compound  system  functional  remark  G_rel of the product complex (25 °C, reference: infinitely separated reactants) [kJ mol⁻¹]
the aqueous cleavage of the Si-Sn bond of Si(OH)3-SnH3 (a cluster model of SiGeSn) by HF  3 further explicit waters, etchant at 1 mol/L, associative path  ωB97M-V/SMD//B3LYP-D4  this method missed its lab check  -97.0
Si-Si bond cleavage in Si(OH)3-SiH3 (a cluster model of silicon) by OH⁻ in aqueous solution  extra explicit waters: 2, etchant: 1 M, mechanism: associative  DLPNO-CCSD(T)/CBS//B3LYP-D4 plus ωB97M-V/SMD solvation  this method missed its lab check  -124.7
Si–O bond-breaking reaction of Si(OH)3-OAl(OH)2(H2O) (a molecular model of aluminum silicate) with HF and H3O⁺ acting together in water  1 M pre-complexed etchant, +3 explicit H2O, associative route  ωB97M-V/SMD//B3LYP-D4  this method missed its lab check; includes the metal's uptake of water; the metal may hold too few waters; forms with a further bridge, which can be much lower, were left out  -34.5
the aqueous cleavage of the Ge-O bond of GeF3-OGe(OH)3 (a cluster model of GeO2) by HF with H3O⁺  3 further explicit waters, etchant at 1 mol/L, its parts already together, associative path  r2SCAN-D4/SMD//B3LYP-D4  this method missed its lab check  -40.9
NH2O⁻-induced Si–C bond scission in SiF3–CH3 (low-k OSG cluster model) in aqueous solution  extra explicit waters: 3, etchant: 1 M, mechanism: associative  ωB97M-V/C-PCM//B3LYP-D4  this method missed its lab check  -151.9
the aqueous cleavage of the Si-Ge bond of SiH2(OH)-GeH3 (a cluster model of SiGe) by HF2⁻  3 further explicit waters, etchant at 1 mol/L, associative path  ωB97M-V/C-PCM//B3LYP-D4  this method missed its lab check  -94.7
the aqueous cleavage of the Si-N bond of Si(NHSiH3)2(OH)-NHSiH3 (a cluster model of silicon nitride) by HF with H3PO4  3 further explicit waters, etchant at 1 mol/L, its parts already together, associative path  ωB97M-V/C-PCM//B3LYP-D4  this method missed its lab check  -28.1
the aqueous cleavage of the Si-Si bond of Si(AsH2)(SiH3)(OH)-SiH3 (a cluster model of silicon with arsenic) by OH⁻  3 further explicit waters, etchant at 1 mol/L, associative path  ωB97M-V/SMD//B3LYP-D4  this method missed its lab check  -102.9
Si-Si bond cleavage in Si(SiH3)(OH)2-SiH3 (a cluster model of silicon) by NH3 in aqueous solution  extra explicit waters: 3, etchant: 1 M, mechanism: associative  ωB97M-V/SMD//B3LYP-D4  this method missed its lab check  -62.8
reaction of the OH⁻ anion with SiF3–GeH3 (model compound for SiGe) that cleaves the Si–Ge linkage in water  extra explicit waters: 3, etchant: 1 M, mechanism: associative  r2SCAN-D4/SMD//B3LYP-D4  this method missed its lab check  -160.9
HF-induced splitting of GeCl3-OGeH3 (GeO2 model cluster) at its Ge–O bond under aqueous conditions  extra explicit waters: 3, etchant: 1 M, mechanism: associative  ωB97M-V/SMD//B3LYP-D4  this method missed its lab check  15.6
HCl-induced splitting of Ti(OH)2F-OTi(OH)3 (TiO2 model cluster) at its Ti–O bond under aqueous conditions  explicit solvation by 3 extra waters, 1 molar etchant in preassociated form, bond from metal to entering group formed first  r2SCAN-D4/SMD//B3LYP-D4  this method missed its lab check; includes the metal's uptake of water; the metal may hold too few waters; forms with a further bridge, which can be much lower, were left out  11.3
HF-induced splitting of Ga(OH)2(H2O)-SbH2 (GaSb model cluster) at its Ga–Sb bond under aqueous conditions  pathway with the entering group first bound to the metal, at 1 M etchant with 3 more explicit waters  ωB97M-V/SMD//B3LYP-D4  this method missed its lab check; includes the metal's uptake of water; the metal may hold too few waters  1.0
the aqueous cleavage of the In-P bond of In(OH)2(H2O)-PH2 (a cluster model of InP) by HF  no further explicit waters, etchant at 1 mol/L, a path on which the metal first binds the new group  ωB97M-V/C-PCM//B3LYP-D4  this method missed its lab check; includes the metal's uptake of water; the metal may hold too few waters  6.7
the aqueous cleavage of the Hf-N bond of Hf(OH)3-NH2 (a cluster model of the oxidised surface of a nitride of Hf) by HF2⁻  3 further explicit waters, etchant at 1 mol/L, a path on which the metal first binds the new group  ωB97M-V/SMD//B3LYP-D4  this method missed its lab check; includes the metal's uptake of water; the metal may hold too few waters  -184.7
Si–O bond-breaking reaction of Si(OH)3-OSn(OH)3 (a molecular model of tin silicate) with HF and H3O⁺ acting together in water  1 M pre-complexed etchant, +3 explicit H2O, associative route  ωB97M-V/C-PCM//B3LYP-D4  this method missed its lab check; includes the metal's uptake of water; the metal may hold too few waters; forms with a further bridge, which can be much lower, were left out  -71.1
B–O hydrolysis by H2O(l) in borosilicate glass modeled as the B(OH)F–OSi(OH)3 cluster  +3 explicit H2O, pure H2O, associative  PBE0-D3(BJ)/SMD//B3LYP-D4  this method missed its lab check  4.0
NH2O⁻-induced Si–C bond scission in Si(OSiH3)3–CH3 (low-k OSG cluster model) in aqueous solution  extra explicit waters: 3, etchant: 1 M, mechanism: associative  ωB97M-V/C-PCM//B3LYP-D4  this method missed its lab check  -99.8
SiH(OH)2–OSiH3 + H3PO4 reaction in water (Si–O cleavage, cluster model of hydrogen silsesquioxane)  extra explicit waters: 3, etchant: 1 M, mechanism: associative  r2SCAN-D4/SMD//B3LYP-D4  this method missed its lab check  20.2
the aqueous cleavage of the Si-N bond of Si(NH2)3-NHBH2 (a cluster model of SiBN) by H3PO4  3 further explicit waters, etchant at 1 mol/L, associative path  LC-ωPBE-D3(BJ)/SMD//B3LYP-D4  this method missed its lab check  -52.8
rupture of the silicon-silicon dimer bond of Si(OH)-Si by the aqueous HF2⁻ anion in a model silicon cluster (a nine-atom cage taken from Si(100) and passivated with hydrogen)  extra explicit waters: 3, etchant: 1 M, mechanism: associative  LC-ωPBE-D3(BJ)/SMD//B3LYP-D4  this method missed its lab check  -62.4
Ge-H scission by OH⁻ (aq., Ge(SiH3)(OH)2-H cluster for SiGe)  extra explicit waters: 3, etchant: 1 M, mechanism: associative  DLPNO-CCSD(T)/CBS//B3LYP-D4 plus ωB97M-V/SMD solvation  this method missed its lab check  -13.4
Y–O bond cleavage in YF2(H2O)-OY(OH)2(H2O) (a cluster model of Y2O3) by F⁻ in aqueous solution  pathway with the entering group first bound to the metal, at 1 M etchant with 3 more explicit waters  ωB97M-V/C-PCM//B3LYP-D4  this method missed its lab check; includes the metal's uptake of water; the metal may hold too few waters; forms with a further bridge, which can be much lower, were left out  -119.4
Si–O bond cleavage in Si(OH)3-OTi(OH)3 (titanium silicate cluster model) by HF in aqueous solution  extra explicit waters: 3, etchant: 1 M, mechanism: associative  ωB97M-V/SMD//B3LYP-D4  this method missed its lab check; includes the metal's uptake of water; the metal may hold too few waters; forms with a further bridge, which can be much lower, were left out  5.9
the aqueous cleavage of the Si-Ge bond of Si(GeH3)(OH)2-GeH3 (a cluster model of SiGe) by two HF  3 further explicit waters, etchant at 1 mol/L, its parts already together, associative path  LC-ωPBE-D3(BJ)/SMD//B3LYP-D4  this method missed its lab check  -85.3
Si-Si bond cleavage in Si(SiH3)(OH)F-SiH3 (a cluster model of silicon) by HF2⁻ in aqueous solution  extra explicit waters: 3, etchant: 1 M, mechanism: associative  DLPNO-CCSD(T)/CBS//B3LYP-D4 plus ωB97M-V/SMD solvation  this method missed its lab check  -126.5
Si-N cleavage reaction in the SiN_x wet etch by aqueous HF (model cluster Si(NH2)2F-NHSiH3)  1 further explicit water, etchant at 1 mol/L, associative path  PBE0-D3(BJ)/SMD//B3LYP-D4  this method missed its lab check  -75.8
reaction of the HF2⁻ anion with Al(OH)F(H2O)–OAl(OH)2(H2O) (model compound for Al2O3) that cleaves the Al–O linkage in water  pathway with the entering group first bound to the metal, at 1 M etchant with 3 more explicit waters  ωB97M-V/C-PCM//B3LYP-D4  this method missed its lab check; includes the metal's uptake of water; the metal may hold too few waters; forms with a further bridge, which can be much lower, were left out  -66.1
NH3-assisted hydrolysis of the Si–O bond in the SiO2 cluster model Si(OH)2F-OSi(OH)3 in aqueous solution  extra explicit waters: 3, etchant: 1 M, mechanism: associative  ωB97M-V/SMD//B3LYP-D4  this method missed its lab check  20.9
aqueous cleavage of the Si-O bond of Si(OH)2-O in the ring Si(OH)2O(SiH2O)3 (a cluster model of SiO2) by HF  extra explicit waters: 3, etchant: 1 M, mechanism: associative  ωB97M-V/SMD//B3LYP-D4  this method missed its lab check  11.3
the aqueous cleavage of the Si-C bond of SiF3-CH3 (a cluster model of a low-k organosilicate) by HF2⁻  4 further explicit waters, etchant at 1 mol/L, associative path  LC-ωPBE-D3(BJ)/SMD//B3LYP-D4  this method missed its lab check  -120.6
HF-induced splitting of SiF3-GeH3 (SiGe model cluster) at its Si–Ge bond under aqueous conditions  extra explicit waters: 3, etchant: 1 M, mechanism: associative  LC-ωPBE-D3(BJ)/SMD//B3LYP-D4  this method missed its lab check  -78.8